Y2CuGa, (110) film, about 7 Å thick, with Au for the outermost Ga
functional: LDA
work function: 3.59 eV

Cu14ZnIn (P4/mmm), neutral Cu vacancy (site 1 of 5), 32-atom cell
functional: GAM
D(E) averaged from about 0.4 eV below to about 0.4 eV above EF: 0.292 states/eV per atom

ZnMoN2 (P63/mmc, No. 194)
functional: PBEsol
remark: doubtful: the gap is so narrow that the bands may be inverted
hole effective mass (harmonic mean over directions): 0.800 m_0

Cu2SiSSe2 (Cmc21)
functional: HSE06
mean atomic volume: 19.8 Å³/atom

Pd3AuSn (C2/c, No. 15), (001) face, 6.9 Å film
functional: r²SCAN+SOC
work function: 4.85 eV

CuGeAsS (R3m, No. 160), (11-20) face, 7.6 Å film
functional: PBEsol
theoretical smallest valence-to-conduction band gap at the same k-point: 0.639 eV

BaCaF2 (R-3m), (11-20) surface, 10.9 Å film
functional: r²SCAN
work function: 2.08 eV

TaNb4Mo5 (P4/mmm), neutral Nb-on-Ta antisite, 40-atom cell, from the pure elements
functional: PBEsol
ΔEf: 0.14 eV